{"formula": "aqueous reaction of water with the SiO2 model cluster SiF3-OSiH3 that breaks the Si–O bond", "case": "in neat water with 3 additional explicit waters, associative route", "xc": "DLPNO-CCSD(T)/CBS//B3LYP-D4 plus ωB97M-V/SMD solvation", "remark": "this method missed its lab check", "ΔG of the reactant complex vs. separated reactants (25 °C) [kJ/mol]": 24.2, "G(TS1) − G(separated reactants) for Si–O formation at 25 °C [kJ/mol]": 35.7, "free energy of intermediate 1 (adduct) at 25 °C with respect to the separated reactants [kJ/mol]": 20.6, "ΔG(separated reactants → adduct Int2) at 25 °C [kJ/mol]": 21.5, "Gibbs energy of the third activated complex (breaking of the Si-O bond and transfer of H) minus that of the separated reactants at 25 °C [kJ/mol]": 35.7, "product-complex free energy at 25 °C, referenced to the free reactants [kJ/mol]": 31.3}
{"formula": "Ge–Ge bond cleavage in the SiGe cluster model Ge(SiH3)2(OH)-GeH3 by F⁻ in aqueous solution", "case": "microsolvated by 3 additional H2O, c(etchant) = 1 mol/L, direct path without an adduct", "xc": "LC-ωPBE-D3(BJ)/SMD//B3LYP-D4", "remark": "this method missed its lab check", "ΔG of the reactant complex vs. separated reactants (25 °C) [kJ/mol]": 28.8, "G(intermediate) − G(separated reactants) at 25 °C (bond broken, new group on the center) [kJ/mol]": 132.4, "Gibbs free energy change from the isolated reactants to the second transition state (hydrogen transfer) at 25 °C [kJ/mol]": 145.5, "product-complex free energy at 25 °C, referenced to the free reactants [kJ/mol]": 45.5}
{"formula": "the aqueous cleavage of the Si-Si bond of SiH2(OH)-SiH(SiH3)2 (a cluster model of silicon) by HF", "case": "3 further explicit waters, etchant at 1 mol/L, associative path", "xc": "DLPNO-CCSD(T)/CBS//B3LYP-D4 plus ωB97M-V/SMD solvation", "remark": "this method missed its lab check", "ΔG of the reactant complex vs. separated reactants (25 °C) [kJ/mol]": 24.1, "Gibbs energy of activation for TS1 measured from the separated reactants (Si-F formation and H transfer, 25 °C) [kJ/mol]": 67.2, "free energy of intermediate 1 (adduct) at 25 °C with respect to the separated reactants [kJ/mol]": 58.9, "ΔG_TS2 (Si-Si breaking, T = 25 °C, relative to the free reactants) [kJ/mol]": 75.0, "Gibbs free energy of the second intermediate (bond cleaved, new group on the central atom) relative to the separated reactants at 25 °C [kJ/mol]": 59.7, "relative free energy of TS3 (3 H transfers, 25 °C, isolated reactants = 0) [kJ/mol]": 72.2}
{"formula": "the aqueous cleavage of the B-N bond of B(OH)2-NHSiH3 (a cluster model of SiBN) by OH⁻", "case": "3 further explicit waters, etchant at 1 mol/L, associative path", "xc": "ωB97M-V/SMD//B3LYP-D4", "remark": "this method missed its lab check", "ΔG of the reactant complex vs. separated reactants (25 °C) [kJ/mol]": 1.5, "Gibbs energy of activation for TS1 measured from the separated reactants (B-O formation and H transfer, 25 °C) [kJ/mol]": 58.0, "free energy of intermediate 1 (adduct) at 25 °C with respect to the separated reactants [kJ/mol]": 13.7, "Gibbs free energy change from the isolated reactants to the second transition state (hydrogen transfer) at 25 °C [kJ/mol]": 34.9, "ΔG(separated reactants → adduct Int2) at 25 °C [kJ/mol]": 32.4, "Gibbs free energy of TS3 (B-N bond cleavage) relative to the separated reactants at 25 °C [kJ/mol]": 33.7}